r²SCAN predicts that B substituting for Si at the coincidence interface of B20 CoSi(001) with Ta-terminated WC-type TaN(0001) (substituting on the most compressed Si site, one solute atom per 1.54 nm², matched at 8:21 surface cells, rotated by 0°, TaN strained by -0.5% and -1.5%) (remark: not checked against measurements; an idealized interface, with no sites tried inside the TaN; the host has moments that may be an artifact; the interface was relaxed in a higher electronic state) has a solute segregation energy, referenced to a substitutional site in bulk CoSi (negative values favour segregation) of -0.54 eV.
r²SCAN predicts that As substituting for Si at the coincidence interface between O-terminated α-quartz SiO<sub>2</sub>(0001) and B20 CoSi(001) (substituting on the most open Si site, one solute atom per 1.54 nm², matched at 8:7 surface cells, rotated by 0°, SiO2 strained by 2.9% and 1.8%) (remark: not checked against measurements; an idealized interface, with no sites tried inside the SiO2; the partner has distorted; the host has moments that may be an artifact; the interface was relaxed in a higher electronic state) has a solute segregation energy, referenced to a substitutional site in bulk CoSi (negative values favour segregation) of -1.07 eV.
r²SCAN predicts that substitutional C on Si sites at the CoSi(001)/TiN(111) interface (B20 CoSi, N-terminated TiN) (one solute atom per 1.15 nm², matched at 6:15 surface cells, rotated by 0°, TiN strained by 1.5% and -2.4%) (remark: not checked against measurements; an idealized interface, with no sites tried inside the TiN; may not be fully relaxed; the host has moments that may be an artifact; the interface was relaxed in a higher electronic state; the solute relaxes over 1 Å off that site) has an energy of the solute at its most stable segregation site minus that on a substitutional site in bulk CoSi of -2.10 eV.
r²SCAN predicts that Cl substituting for Si at the coincidence interface of B20 CoSi(001) with bcc Ta(110) (substituting on the most open Si site, one solute atom per 1.15 nm², matched at 6:15 surface cells, rotated by 1°, Ta strained by 2.7% and -3.2%) (remark: not checked against measurements; an idealized interface, with no sites tried inside the Ta; the host has moments that may be an artifact; the interface was relaxed in a higher electronic state) has a solute segregation energy, referenced to a substitutional site in bulk CoSi (negative values favour segregation) of -2.69 eV.